Relaxed structures from a DFT study of interstitial Au at the perfect screw dislocation in Si (Fd-3m)

They can include metastable forms and reference structures, such as a clean host or a free molecule. Learned potentials proposed many of the starting structures, and made any amorphous part.

The host after the guest has left (Si576), relaxed in r2SCAN:
576
Lattice="20.3435 -18.8596 1.9249 19.8426 18.8596 -1.9245 0 0 15.3992" pbc="T T T"
Si 28.904 9.823 -0.985
Si 26.673 9.07 -0.768
Si 13.284 8.97 -0.674
Si 24.466 5.914 -0.596
Si 13.284 6.612 -0.619
Si 22.202 9.846 -0.561
Si 24.414 13.014 -0.593
Si 17.774 5.88 -0.467
Si 19.994 6.686 -0.474
Si 19.979 9.044 -0.504
Si 15.504 9.777 -0.543
Si 15.496 12.135 -0.499
Si 22.19 12.206 -0.494
Si 17.715 12.939 -0.437
Si 17.808 3.526 -0.335
Si 17.684 15.295 -0.297
Si 19.898 16.108 -0.286
Si 13.59 -0.448 0.049
Si 15.759 0.368 -0.031
Si 39.016 0.387 0.014
Si 19.82 18.459 -0.04
Si 32.156 0.326 0.11
Si 5.588 0.439 0.084
Si 13.519 -2.806 0.359
Si 5.483 2.782 0.364
Si 34.48 3.472 0.384
Si 24.78 -3.453 0.498
Si 32.238 2.674 0.508
Si 11.331 -3.695 0.641
Si 7.719 3.499 0.617
Si 11.319 -6.013 0.709
Si 7.714 5.873 0.719
Si 30.029 6.646 0.791
Si 29.149 -9.048 0.949
Si 29.146 -6.685 0.902
Si 27.081 -2.795 0.865
Si 30.026 9.013 0.887
Si 9.065 -6.678 1.027
Si 27.829 3.45 0.978
Si 27.819 5.838 1.028
Si 9.932 8.999 1.004
Si 9.931 6.638 1.067
Si 31.367 -5.932 1.241
Si 27.954 -0.598 1.235
Si 12.168 9.741 1.223
Si 25.553 9.856 1.193
Si 31.354 -3.571 1.345
Si 23.343 6.695 1.345
Si 23.329 9.058 1.338
Si 25.549 12.22 1.279
Si 6.763 -2.662 1.374
Si 12.214 2.677 1.354
Si 25.621 2.716 1.391
Si 14.416 5.848 1.352
Si 21.12 5.903 1.45
Si 16.639 6.649 1.434
Si 16.627 9.006 1.396
Si 18.848 9.811 1.424
Si 14.38 12.91 1.425
Si 4.541 -3.483 1.494
Si 14.435 3.489 1.49
Si 18.833 12.167 1.48
Si 21.052 12.973 1.457
Si 33.567 -2.797 1.583
Si 10.294 -0.545 1.605
Si 18.937 2.738 1.617
Si 21.151 3.544 1.567
Si 21.017 15.327 1.609
Si 25.782 0.368 1.78
Si 16.819 -0.426 1.943
Si 23.536 -0.404 1.866
Si 33.454 -0.449 1.908
Si 2.174 0.415 1.908
Si 12.417 0.354 1.883
Si 19.036 0.388 1.877
Si 35.678 0.363 1.948
Si 6.672 -0.34 2.031
Si 19.139 -16.121 2.179
Si 21.354 -15.311 2.202
Si 21.309 -3.535 2.226
Si 16.853 -2.778 2.186
Si 21.341 -12.956 2.334
Si 19.106 -6.696 2.344
Si 14.637 -3.585 2.288
Si 23.527 -2.735 2.303
Si 35.634 2.71 2.255
Si 4.353 3.566 2.29
Si 14.645 -13.023 2.449
Si 16.873 -12.22 2.368
Si 23.561 -12.16 2.417
Si 16.879 -9.859 2.419
Si 19.103 -9.054 2.385
Si 14.643 -5.941 2.416
Si 21.327 -5.891 2.366
Si 23.565 -9.805 2.456
Si 10.161 -2.77 2.508
Si 31.119 3.457 2.538
Si 12.418 -9.094 2.604
Si 25.786 -9.015 2.609
Si 12.426 -6.743 2.619
Si 25.803 -6.667 2.569
Si 8.817 2.862 2.666
Si 31.134 5.83 2.666
Si 28.061 -6.015 2.84
Si 28.12 -3.694 2.802
Si 8.711 0.557 2.937
Si 28.879 2.723 2.934
Si 28.901 9.82 2.861
Si 7.94 -5.862 3.019
Si 26.695 6.648 3.013
Si 7.95 -3.494 3.148
Si 11.067 5.839 3.062
Si 26.681 9.027 3.06
Si 32.517 -6.772 3.158
Si 11.07 3.474 3.191
Si 24.467 5.892 3.247
Si 13.292 6.626 3.246
Si 13.284 8.986 3.196
Si 24.408 13.006 3.242
Si 30.292 -2.85 3.328
Si 28.659 0.395 3.258
Si 24.488 3.526 3.335
Si 19.975 9.036 3.342
Si 15.508 9.78 3.313
Si 22.197 9.839 3.279
Si 22.186 12.199 3.35
Si 17.765 5.872 3.378
Si 19.987 6.678 3.367
Si 15.495 12.137 3.361
Si 17.712 12.944 3.42
Si 34.702 -3.593 3.491
Si 3.386 -2.715 3.479
Si 15.577 2.702 3.47
Si 22.269 2.753 3.502
Si 17.794 3.514 3.505
Si 36.912 -2.783 3.577
Si 17.679 15.3 3.565
Si 19.891 16.111 3.574
Si 3.225 -0.376 3.825
Si 20.156 -0.404 3.818
Si 36.857 -0.43 3.817
Si 15.63 0.359 3.818
Si 22.367 0.403 3.755
Si 13.402 -0.457 3.927
Si 26.618 -0.421 3.92
Si 32.487 0.345 3.939
Si 5.397 0.433 3.904
Si 39.063 0.385 3.851
Si 19.808 18.46 3.85
Si 22.482 -16.096 4.102
Si 18.013 -15.344 4.135
Si 17.967 -3.567 4.128
Si 20.179 -2.753 4.11
Si 13.503 -2.801 4.205
Si 5.469 2.79 4.216
Si 34.511 3.488 4.242
Si 18.001 -12.988 4.272
Si 24.684 -12.942 4.345
Si 20.222 -12.185 4.269
Si 20.219 -9.829 4.314
Si 15.764 -6.726 4.329
Si 22.437 -6.675 4.321
Si 17.984 -5.923 4.26
Si 24.64 -3.531 4.296
Si 30.42 -0.649 4.291
Si 13.527 -12.252 4.42
Si 15.758 -9.085 4.359
Si 22.441 -9.032 4.365
Si 24.658 -5.885 4.438
Si 32.289 2.68 4.37
Si 26.91 -12.172 4.526
Si 13.537 -9.895 4.486
Si 11.273 -5.9 4.542
Si 11.268 -3.524 4.452
Si 26.857 -2.746 4.469
Si 7.659 3.673 4.507
Si 26.915 -9.822 4.552
Si 7.674 5.989 4.59
Si 30.015 6.652 4.646
Si 30.022 9.017 4.733
Si 29.158 -9.118 4.831
Si 29.181 -6.782 4.802
Si 9.057 -6.673 4.879
Si 27.782 3.512 4.941
Si 27.793 5.882 4.928
Si 9.933 6.633 4.929
Si 9.946 8.982 4.879
Si 25.546 9.854 5.013
Si 31.42 -6.068 5.085
Si 12.169 9.755 5.109
Si 25.54 12.215 5.114
Si 31.437 -3.753 5.188
Si 6.771 -2.693 5.194
Si 12.227 2.647 5.236
Si 14.419 5.831 5.208
Si 23.333 6.699 5.179
Si 16.63 9.001 5.25
Si 23.325 9.059 5.177
Si 4.546 -3.497 5.333
Si 25.563 2.765 5.296
Si 21.112 5.903 5.292
Si 16.642 6.64 5.288
Si 18.852 9.808 5.274
Si 18.838 12.167 5.331
Si 14.383 12.91 5.293
Si 21.059 12.976 5.304
Si 33.601 -2.822 5.438
Si 14.449 3.468 5.351
Si 21.134 3.546 5.41
Si 8.693 0.526 5.462
Si 18.921 2.738 5.459
Si 21.027 15.334 5.458
Si 6.566 -0.372 5.739
Si 16.806 -0.431 5.743
Si 19 0.386 5.697
Si 25.504 0.428 5.717
Si 33.651 -0.461 5.77
Si 23.342 -0.394 5.78
Si 2.176 0.416 5.814
Si 35.813 0.359 5.806
Si 12.327 0.323 5.88
Si 19.15 -16.124 6.024
Si 21.365 -15.317 6.049
Si 16.84 -2.781 6.027
Si 14.628 -3.59 6.133
Si 21.283 -3.543 6.079
Si 23.49 -2.732 6.143
Si 35.664 2.704 6.103
Si 4.352 3.569 6.146
Si 21.348 -12.962 6.183
Si 16.88 -12.212 6.22
Si 19.099 -9.054 6.237
Si 19.092 -6.699 6.2
Si 21.31 -5.897 6.219
Si 14.659 -13.014 6.309
Si 23.569 -12.164 6.268
Si 16.877 -9.855 6.272
Si 23.564 -9.81 6.305
Si 14.641 -5.945 6.256
Si 12.411 -9.086 6.426
Si 12.416 -6.728 6.42
Si 25.788 -6.68 6.398
Si 8.827 2.746 6.375
Si 31.125 3.489 6.384
Si 25.793 -9.039 6.451
Si 28.009 -3.559 6.487
Si 10.176 -2.881 6.501
Si 31.14 5.858 6.512
Si 28.017 -5.918 6.613
Si 30.398 -0.636 6.717
Si 28.897 9.827 6.708
Si 10.285 -0.577 6.781
Si 7.925 -5.862 6.871
Si 28.886 2.794 6.871
Si 11.053 5.829 6.916
Si 26.649 6.745 6.856
Si 26.66 9.09 6.904
Si 7.923 -3.496 7.022
Si 30.249 -2.933 7.011
Si 11.04 3.464 7.021
Si 32.513 -6.752 7.07
Si 24.437 5.946 7.104
Si 13.288 6.605 7.096
Si 13.289 8.963 7.051
Si 22.204 9.845 7.126
Si 24.415 13.014 7.089
Si 24.437 3.595 7.2
Si 17.779 5.876 7.232
Si 19.998 6.68 7.221
Si 19.982 9.039 7.193
Si 15.508 9.774 7.167
Si 15.499 12.133 7.219
Si 22.192 12.205 7.198
Si 3.403 -2.712 7.321
Si 15.603 2.705 7.335
Si 17.716 12.939 7.273
Si 34.699 -3.595 7.363
Si 36.905 -2.781 7.446
Si 22.232 2.773 7.361
Si 17.814 3.52 7.368
Si 17.683 15.296 7.42
Si 19.895 16.109 7.424
Si 26.616 -0.407 7.615
Si 32.385 0.31 7.646
Si 22.212 0.422 7.641
Si 3.348 -0.372 7.691
Si 20.038 -0.403 7.691
Si 36.835 -0.433 7.732
Si 15.78 0.365 7.676
Si 39.031 0.385 7.736
Si 28.709 0.582 7.724
Si 19.807 18.459 7.691
Si 13.604 -0.448 7.754
Si 5.581 0.44 7.788
Si 22.479 -16.091 7.964
Si 18.032 -15.338 7.984
Si 17.95 -3.563 7.98
Si 20.156 -2.752 7.964
Si 18.011 -12.984 8.119
Si 20.229 -12.18 8.115
Si 17.972 -5.919 8.113
Si 24.633 -3.515 8.125
Si 13.527 -2.806 8.062
Si 5.481 2.784 8.066
Si 34.513 3.479 8.074
Si 24.687 -12.936 8.206
Si 20.224 -9.825 8.162
Si 15.757 -9.076 8.21
Si 22.445 -9.025 8.212
Si 15.753 -6.72 8.182
Si 22.439 -6.669 8.167
Si 32.293 2.658 8.18
Si 13.527 -12.22 8.267
Si 13.529 -9.857 8.332
Si 24.66 -5.873 8.272
Si 11.336 -3.694 8.34
Si 26.846 -2.708 8.277
Si 7.718 3.503 8.319
Si 26.905 -12.142 8.424
Si 26.911 -9.793 8.426
Si 11.32 -6.012 8.407
Si 7.713 5.877 8.422
Si 30.023 6.692 8.492
Si 29.147 -6.696 8.603
Si 30.032 9.049 8.585
Si 29.148 -9.058 8.66
Si 9.065 -6.675 8.722
Si 27.74 3.727 8.746
Si 9.927 9.013 8.714
Si 27.763 6.042 8.759
Si 9.929 6.646 8.775
Si 31.355 -5.914 8.942
Si 12.158 9.771 8.932
Si 25.544 9.885 8.874
Si 23.327 6.729 9.047
Si 23.324 9.083 9.036
Si 25.547 12.24 8.966
Si 31.323 -3.54 9.054
Si 6.766 -2.662 9.069
Si 12.221 2.673 9.06
Si 25.567 2.823 9.107
Si 14.424 5.84 9.059
Si 16.647 6.645 9.138
Si 16.635 9.002 9.101
Si 18.856 9.807 9.125
Si 14.365 12.924 9.133
Si 4.543 -3.483 9.185
Si 14.444 3.483 9.197
Si 21.116 5.911 9.158
Si 18.84 12.164 9.183
Si 21.059 12.969 9.156
Si 33.551 -2.799 9.285
Si 10.303 -0.544 9.303
Si 18.938 2.74 9.331
Si 21.147 3.553 9.289
Si 21.023 15.323 9.31
Si 25.448 0.465 9.387
Si 33.402 -0.46 9.621
Si 23.316 -0.378 9.588
Si 2.166 0.415 9.625
Si 12.429 0.352 9.589
Si 19.032 0.395 9.642
Si 16.82 -0.422 9.68
Si 6.675 -0.339 9.728
Si 35.64 0.357 9.666
Si 19.148 -16.121 9.882
Si 21.361 -15.307 9.905
Si 21.288 -3.534 9.924
Si 16.863 -2.775 9.903
Si 21.345 -12.952 10.037
Si 19.099 -6.694 10.046
Si 14.646 -3.578 9.996
Si 23.492 -2.714 9.979
Si 35.644 2.709 9.953
Si 4.353 3.573 9.993
Si 14.66 -13.016 10.144
Si 16.884 -12.213 10.065
Si 23.564 -12.151 10.118
Si 16.882 -9.854 10.119
Si 19.103 -9.051 10.086
Si 14.65 -5.932 10.12
Si 21.317 -5.889 10.066
Si 28.725 0.651 10.11
Si 23.566 -9.794 10.156
Si 25.789 -6.637 10.246
Si 10.167 -2.766 10.207
Si 31.155 3.515 10.193
Si 12.425 -9.074 10.304
Si 25.785 -8.991 10.303
Si 12.432 -6.726 10.32
Si 28.008 -3.507 10.329
Si 31.164 5.879 10.344
Si 8.818 2.864 10.364
Si 28.018 -5.873 10.454
Si 8.715 0.557 10.632
Si 28.888 2.931 10.575
Si 28.907 9.853 10.564
Si 7.943 -5.854 10.714
Si 26.655 6.797 10.728
Si 7.954 -3.488 10.845
Si 11.067 5.842 10.761
Si 26.663 9.132 10.771
Si 32.49 -6.73 10.875
Si 11.07 3.476 10.89
Si 13.292 6.631 10.941
Si 13.282 8.994 10.89
Si 24.414 13.002 10.947
Si 30.17 -2.715 10.956
Si 24.481 3.616 11.044
Si 24.456 5.966 10.957
Si 19.979 9.038 11.046
Si 15.507 9.784 11.01
Si 22.2 9.844 10.987
Si 26.77 -0.302 11.147
Si 17.77 5.873 11.085
Si 19.989 6.682 11.077
Si 15.492 12.142 11.057
Si 22.191 12.201 11.053
Si 17.712 12.945 11.117
Si 34.676 -3.576 11.204
Si 3.392 -2.72 11.178
Si 15.584 2.701 11.178
Si 22.29 2.778 11.229
Si 17.8 3.516 11.219
Si 36.889 -2.775 11.286
Si 17.676 15.302 11.261
Si 19.891 16.11 11.27
Si 3.233 -0.379 11.527
Si 15.633 0.361 11.544
Si 19.807 18.46 11.544
Si 13.405 -0.454 11.64
Si 20.218 -0.379 11.594
Si 30.082 -0.396 11.602
Si 36.777 -0.426 11.561
Si 5.402 0.435 11.602
Si 22.449 0.438 11.579
Si 39.011 0.383 11.576
Si 32.313 0.36 11.657
Si 22.482 -16.093 11.809
Si 18.021 -15.342 11.835
Si 18.001 -3.548 11.845
Si 20.225 -2.733 11.84
Si 13.51 -2.796 11.912
Si 5.471 2.792 11.915
Si 34.518 3.501 11.924
Si 18.006 -12.983 11.971
Si 24.686 -12.932 12.047
Si 20.227 -12.175 11.97
Si 20.229 -9.815 12.014
Si 15.781 -6.707 12.033
Si 22.456 -6.647 12.017
Si 18.003 -5.905 11.968
Si 24.658 -3.468 11.969
Si 32.296 2.709 12.034
Si 13.55 -12.218 12.109
Si 15.774 -9.065 12.059
Si 22.452 -9.01 12.065
Si 24.678 -5.837 12.125
Si 26.852 -2.597 12.088
Si 26.912 -12.152 12.224
Si 13.554 -9.866 12.183
Si 26.914 -9.795 12.246
Si 11.28 -5.884 12.243
Si 11.274 -3.512 12.155
Si 7.659 3.68 12.203
Si 7.673 5.998 12.283
Si 30.057 6.71 12.332
Si 30.047 9.06 12.429
Si 29.139 -9.032 12.507
Si 29.134 -6.664 12.456
Si 9.933 9.019 12.55
Si 9.063 -6.648 12.581
Si 27.818 3.739 12.555
Si 27.814 6.049 12.592
Si 9.927 6.66 12.611
Si 31.365 -5.944 12.77
Si 31.343 -3.596 12.849
Si 12.157 9.786 12.783
Si 25.544 9.872 12.751
Si 25.539 12.228 12.836
Si 6.775 -2.693 12.893
Si 12.225 2.647 12.933
Si 25.667 2.87 12.93
Si 14.418 5.832 12.902
Si 23.334 6.714 12.904
Si 16.63 9.004 12.945
Si 23.324 9.071 12.894
Si 4.552 -3.501 13.033
Si 14.445 3.47 13.047
Si 21.116 5.911 13.005
Si 16.64 6.644 12.987
Si 18.853 9.81 12.973
Si 18.841 12.168 13.027
Si 14.369 12.924 12.978
Si 21.062 12.975 13.005
Si 33.542 -2.786 13.136
Si 21.149 3.555 13.128
Si 8.693 0.528 13.155
Si 26.141 0.585 13.184
Si 18.937 2.742 13.172
Si 21.031 15.332 13.153
Si 6.571 -0.372 13.435
Si 19.032 0.393 13.438
Si 16.83 -0.424 13.465
Si 33.406 -0.448 13.54
Si 23.784 -0.319 13.508
Si 2.178 0.413 13.51
Si 35.642 0.355 13.54
Si 12.314 0.324 13.581
Si 28.695 0.451 13.558
Si 19.14 -16.124 13.732
Si 16.856 -2.772 13.735
Si 21.359 -15.316 13.754
Si 14.642 -3.579 13.837
Si 21.387 -3.485 13.8
Si 35.628 2.707 13.809
Si 4.352 3.569 13.845
Si 21.348 -12.959 13.885
Si 16.888 -12.198 13.917
Si 19.119 -9.03 13.939
Si 19.132 -6.668 13.903
Si 21.362 -5.853 13.926
Si 23.638 -2.665 13.886
Si 14.665 -13 14
Si 23.569 -12.156 13.968
Si 16.894 -9.838 13.971
Si 23.57 -9.798 14.005
Si 14.655 -5.93 13.958
Si 31.164 3.504 14.036
Si 12.432 -9.056 14.124
Si 25.796 -9.017 14.149
Si 12.43 -6.705 14.121
Si 25.793 -6.652 14.093
Si 8.826 2.749 14.069
Si 27.988 -3.456 14.215
Si 10.173 -2.878 14.202
Si 31.153 5.868 14.199
Si 27.996 -5.841 14.314
Si 28.945 2.725 14.288
Si 10.276 -0.574 14.483
Si 7.926 -5.856 14.578
Si 11.048 5.839 14.599
Si 26.68 6.716 14.588
Si 32.489 -6.713 14.732
Si 7.922 -3.492 14.726
Si 30.213 -2.848 14.748
Si 11.037 3.472 14.71
Si 24.498 3.551 14.887
Si 34.681 -3.58 15.042
Si 3.408 -2.717 15.02
Si 15.597 2.709 15.031
Si 36.894 -2.777 15.132
Si 22.284 2.765 15.056
Si 29.904 -0.588 15.23
Si 22.435 0.414 15.311
Si 3.358 -0.375 15.382
Si 20.188 -0.392 15.376
Si 36.811 -0.426 15.399
Si 22.479 -16.093 15.664
Si 18.01 -15.342 15.687
Si 17.98 -3.55 15.678
Si 20.2 -2.74 15.664
Si 18.004 -12.983 15.82
Si 20.228 -12.174 15.816
Si 17.99 -5.907 15.812
Si 24.689 -12.936 15.903
Si 20.237 -9.813 15.862
Si 15.766 -9.068 15.909
Si 22.463 -9.004 15.915
Si 15.767 -6.711 15.881
Si 22.485 -6.636 15.876
Si 13.537 -12.212 15.961
Si 13.537 -9.849 16.03
Si 24.722 -5.834 15.991
Si 26.907 -12.14 16.12
Si 26.912 -9.79 16.122
